DFT results

LiB6C8N6 [Pmm2, no. 25]
functional: optB86b-vdW
net magnetization: 0.0 μ_B/atom